Calculated properties

We ran r2SCAN+rVV10 on the reaction O-H* + SnMe(NMe2)3 → O-SnMe(NMe2)2* + HNMe2 (first ligand exchange) on hydroxylated α-Al2O3(0001), with 15.3 bridging OH per nm² (1.37 nm² cell) (remark: charges from the smooth valence density) and found that its Bader charge QB (reacting H, TS) is 0.58 e, its Bader charge QB (reacting Sn, TS) is 2.06 e and its Bader charge QB (reacting N, TS) is -1.22 e.